We ran transition-state theory on rev-vdW-DF2//r2SCAN+rVV10 on the reaction O-H* + O-BCl2* → (O)2BCl* + HCl (later ligand exchange; following O-H* + BCl3 → O-BCl2* + HCl; the grafted B is bonded to one O and one OH of the surface) on amorphous SiO2 with 4.1 OH per nm² (1.45 nm² cell) (remark: r2SCAN+rVV10 missed its lab check on barriers; one patch of a glass that a learned potential made) and found that its log10 of the rate coefficient for crossing the barrier, in s⁻¹, at 100 °C is 6.7, its log10 of the rate coefficient for crossing the barrier, in s⁻¹, at 200 °C is 8.0, its log10 of the rate coefficient for crossing the barrier, in s⁻¹, at 300 °C is 8.9 and its log10 of the rate coefficient for crossing the barrier, in s⁻¹, at 400 °C is 9.5. When the reaction SiH2Cl2(g) → SiH2Cl* + Cl* (dissociative adsorption) at the two atoms of one dimer (bare Ge and bare Ge) on Si0.5Ge0.5(001)-(2×1) with H background coverage around the reaction site, fully strained to Si (−2.0%) (A = 2.36 nm² per surface cell) is calculated with transition-state theory on r2SCAN+rVV10 (remark: this method missed its lab check on barriers; one random arrangement of the alloy), the log k (base 10, s⁻¹) referenced to the adsorbed state, T = 800 °C is 10.1 and the log k (base 10, s⁻¹) referenced to the adsorbed state, T = 1000 °C is 10.4. We ran transition-state theory on rev-vdW-DF2//r2SCAN+rVV10 on the etch step *AlCl2 + *Cl → AlCl3(g) (the Al is an adatom, and takes Cl from the terrace) on Al(111) with 3.6×10¹⁴ Cl/cm² on its terrace (surface area of 1.10 nm² per cell) (remark: not checked against measurements; the products lie above the transition state) and found that its log10 of the rate coefficient for barrier crossing in s⁻¹ at 25 °C is 11.4, its log10 of the rate coefficient for barrier crossing in s⁻¹ at 250 °C is 11.9 and its log10 of the rate coefficient for barrier crossing in s⁻¹ at 600 °C is 12.1. When the etch step (*Si)SiH2F + HF(g) + H2O(g) → *SiH + H2O(g) + SiH2F2(g) (HF breaking the last Si-Si back bond, with H2O as the proton's relay) on Si(111) with a single hydrogen atom chemisorbed on each first-layer silicon atom (simulation cell of 1.15 nm²) is calculated with transition-state theory on HSE06-D3(BJ)//r2SCAN+rVV10 with a CCSD(T) cluster correction (remark: r2SCAN+rVV10 missed its lab check on barriers), the decadic logarithm of the barrier-crossing rate constant in s⁻¹ from the adsorbed state at 25 °C is -9.9, the decadic logarithm of the barrier-crossing rate constant in s⁻¹ from the adsorbed state at 250 °C is -1.5 and the decadic logarithm of the barrier-crossing rate constant in s⁻¹ from the adsorbed state at 600 °C is 2.8. We ran transition-state theory on rev-vdW-DF2//r2SCAN+rVV10 on the reaction AsH3(g) → AsH2* + H* (dissociative adsorption) at the two atoms of one dimer (bare Si and bare Si) on clean Si(001)-2×1 with one C atom at the nearest top-layer site of the same type, not bonded to the site (A = 2.36 nm² per surface cell) (remark: r2SCAN+rVV10 missed its lab check on barriers) and found that its log k (base 10, s⁻¹) referenced to the adsorbed state, T = 800 °C is 10.3 and its log k (base 10, s⁻¹) referenced to the adsorbed state, T = 1000 °C is 10.7. When the ligand transfer O* + MoF6 → O-MoF5* + F*, which hands F to a top Zn atom (originally bonded to 3 O) on bare wurtzite ZnO(10-10) (1.34 nm² cell) is calculated with transition-state theory on HSE06-D3(BJ)//r2SCAN+rVV10 (remark: not checked against measurements; a higher saddle may lie on the way; the saddle may be that of another motion), the common logarithm of the elementary-step rate constant in s⁻¹ at 150 °C, referenced to the adsorbed state is 9.1, the common logarithm of the elementary-step rate constant in s⁻¹ at 250 °C, referenced to the adsorbed state is 9.9 and the common logarithm of the elementary-step rate constant in s⁻¹ at 350 °C, referenced to the adsorbed state is 10.4. When the reaction SiH2Cl2(g) → SiHCl2* + H* (dissociative adsorption) at the two atoms of one dimer (bare Si and bare Si) on Si0.75Ge0.25 (001) surface, 2×1 reconstruction, no adsorbates (A = 2.41 nm² per surface cell) is calculated with transition-state theory on rev-vdW-DF2//r2SCAN+rVV10 (remark: r2SCAN+rVV10 missed its lab check on barriers; one random arrangement of the alloy), the log k (base 10, s⁻¹) referenced to the adsorbed state, T = 800 °C is 10.2 and the log k (base 10, s⁻¹) referenced to the adsorbed state, T = 1000 °C is 10.4. When the reaction In(CH3)2* → InCH3* + CH3* (decomposition of an adsorbed fragment; the group's CH3 moves to a surface Ga atom that is three or more bonds from its site, and its In atom bonds to a surface N atom that is two bonds from its site) at two bonded surface atoms (Ga-H and N-In(CH3)2) on otherwise uncovered (10-10) surface of GaN (A = 1.32 nm² per surface cell) is calculated with transition-state theory on HSE06-D3(BJ)//r2SCAN+rVV10 (remark: r2SCAN+rVV10 missed its lab check on barriers; the surface rearranged as it relaxed), the log10 of the rate coefficient for crossing the barrier, in s⁻¹, at 700 °C is 11.6, the log10 of the rate coefficient for crossing the barrier, in s⁻¹, at 900 °C is 11.7 and the log10 of the rate coefficient for crossing the barrier, in s⁻¹, at 1100 °C is 11.8. We ran transition-state theory on ωB97M-V//r2SCAN+rVV10 on the reaction O-H* + (O)2GaMe* → (O)3Ga* + CH4 (later ligand exchange; following O-H* + GaMe3 → O-GaMe2* + CH4 and then O-H* + O-GaMe2* → (O)2GaMe* + CH4; the grafted Ga is bonded to two O and two OH of the surface) on hydroxylated beta-Ga2O3 (010) surface with 5.8 terminal and 5.8 bridging OH groups per square nanometre (A = 1.37 nm² per surface cell) (remark: r2SCAN+rVV10 missed its lab check on barriers) and found that its log10 of the rate coefficient for crossing the barrier, in s⁻¹, at 100 °C is -9.3, its log10 of the rate coefficient for crossing the barrier, in s⁻¹, at 200 °C is -4.7, its log10 of the rate coefficient for crossing the barrier, in s⁻¹, at 300 °C is -1.7 and its log10 of the rate coefficient for crossing the barrier, in s⁻¹, at 400 °C is 0.5. When the etch step (*N)3Si(NH2) + HF(g) + NH3(g) → (*N)3SiF + NH3(g) + NH3(g) (HF replacing NH2, with NH3 as the proton's relay) on amorphous Si3N4 with 4.3 NH2 and 4.3 NH per nm² (at the Si that starts bonded to N at 1.72, N at 1.75, N at 1.77 and N at 1.77 Å, whose 1.72 Å bond breaks, 1.16 nm² cell) is calculated with transition-state theory on RPBE//r2SCAN+rVV10 (remark: r2SCAN+rVV10 missed its lab check on barriers; a lower adsorbed state, with the proton already passed, may exist; a proton is already shared or passed in the adsorbed state; its edge-sharing tetrahedra may be unusually reactive; one patch of a glass that a learned potential made; one site of one small amorphous model; the surface is metastable, as it has a lower form), the decadic logarithm of the barrier-crossing rate constant in s⁻¹ from the adsorbed state at 25 °C is -8.0, the decadic logarithm of the barrier-crossing rate constant in s⁻¹ from the adsorbed state at 250 °C is 0.7 and the decadic logarithm of the barrier-crossing rate constant in s⁻¹ from the adsorbed state at 600 °C is 5.4. We ran transition-state theory on HSE06-D3(BJ)//r2SCAN+rVV10 on the reaction O-H* + O-Zr(NMe2)3* → (O)2Zr(NMe2)2* + HNMe2 (later ligand exchange; following O-H* + Zr(NMe2)4 → O-Zr(NMe2)3* + HNMe2; the grafted Zr is bonded to one O and two OH of the surface) on hydroxylated α-Al2O3(0001) with 15.3 bridging OH/nm² (A = 1.37 nm² per surface cell) (remark: r2SCAN+rVV10 missed its lab check on barriers; the products lie above the transition state) and found that its log10 of the rate coefficient for crossing the barrier, in s⁻¹, at 100 °C is 11.8, its log10 of the rate coefficient for crossing the barrier, in s⁻¹, at 200 °C is 12.0, its log10 of the rate coefficient for crossing the barrier, in s⁻¹, at 300 °C is 12.1 and its log10 of the rate coefficient for crossing the barrier, in s⁻¹, at 400 °C is 12.2. We ran transition-state theory on r2SCAN+rVV10 on the ligand transfer F* + AlCl(CH3)2 → Cl* + AlF(CH3)2, which hands Cl to the added Hf atom (originally bonded to 6 F) on HfF4(100) plus one HfF4 unit (surface area of 1.52 nm² per cell) (remark: this method missed its lab check on barriers; a barrierless path may exist; a higher saddle may lie on the way; a lower path may exist; the products lie above the transition state) and found that its common logarithm of the elementary-step rate constant in s⁻¹ at 150 °C, referenced to the adsorbed state is 8.3, its common logarithm of the elementary-step rate constant in s⁻¹ at 250 °C, referenced to the adsorbed state is 9.1 and its common logarithm of the elementary-step rate constant in s⁻¹ at 350 °C, referenced to the adsorbed state is 9.7. When the reaction O-Hf(NEtMe)3* + H2O → O-Hf(NEtMe)2(OH)* + HNEtMe (co-reactant's ligand exchange; following O-H* + Hf(NEtMe)4 → O-Hf(NEtMe)3* + HNEtMe; the grafted Hf is bonded to two O and one OH of the surface) on hydroxylated m-HfO2(001), OH_br density = 7.6 nm⁻² (br = bridging) (A = 1.06 nm² per surface cell) is calculated with transition-state theory on rev-vdW-DF2//r2SCAN+rVV10 (remark: r2SCAN+rVV10 missed its lab check on barriers; a higher saddle may lie on the way; the barrier may be largely the molecule's release from another site), the log k (base 10, s⁻¹) referenced to the adsorbed state, T = 300 °C is 5.4 and the log k (base 10, s⁻¹) referenced to the adsorbed state, T = 400 °C is 6.5. We ran transition-state theory on RPBE//r2SCAN+rVV10 on the reaction Sn (adatom) + In (top layer) → Sn (top layer) + In (adatom) (an adatom's exchange into the top layer) on bare InAs(110) (A = 1.57 nm² per surface cell) (remark: not checked against measurements) and found that its log10 of the rate coefficient for crossing the barrier, in s⁻¹, at 400 °C is 6.1, its log10 of the rate coefficient for crossing the barrier, in s⁻¹, at 550 °C is 7.3 and its log10 of the rate coefficient for crossing the barrier, in s⁻¹, at 700 °C is 8.1. When the etch step *MoOCl + *Cl → MoOCl2(g) (the Mo is an adatom, and takes Cl from the terrace) on Mo(110) with 5.4 Cl per nm² on its terrace (1.12 nm² cell) is calculated with transition-state theory on rev-vdW-DF2//r2SCAN+rVV10 (remark: not checked against measurements; the products lie above the transition state), the log10 of the rate coefficient for barrier crossing in s⁻¹ at 25 °C is 8.8, the log10 of the rate coefficient for barrier crossing in s⁻¹ at 250 °C is 10.6 and the log10 of the rate coefficient for barrier crossing in s⁻¹ at 600 °C is 11.6. We ran transition-state theory on r2SCAN+rVV10 on the ligand transfer F* + GaCl3 → Cl* + GaFCl2, which hands Cl to the added Al atom (originally bonded to 5 F) on alpha-AlF3 (01-12) slab with one surplus AlF3 formula unit on the surface (surface area of 1.92 nm² per cell) (remark: this method missed its lab check on barriers; a higher saddle may lie on the way; a lower path may exist; the barrier may be largely the molecule's release from another site; the products lie above the transition state) and found that its common logarithm of the elementary-step rate constant in s⁻¹ at 150 °C, referenced to the adsorbed state is -10.9, its common logarithm of the elementary-step rate constant in s⁻¹ at 250 °C, referenced to the adsorbed state is -6.2 and its common logarithm of the elementary-step rate constant in s⁻¹ at 350 °C, referenced to the adsorbed state is -3.0.